Computed values

Task: estimate the HSE06 hybrid DFT result for tetragonal Y$_{3}$O$_{4}$At (P4/mmm) (on the lattice of La3O4At).
Answer: onset of strong absorption (10 per μm) 3.459 eV, reflectance at 589 nm 12.64 %, refractive index at 589 nm 2.103, extinction coefficient at 589 nm 0.000, refractive index at 193 nm 2.248 and extinction coefficient at 193 nm 0.940

Task: estimate the OFR2 result for MgHg3S4 (R3m) (remark: doubtful: it includes the strain energy of another functional's geometry).
Answer: formation energy -0.53 eV/atom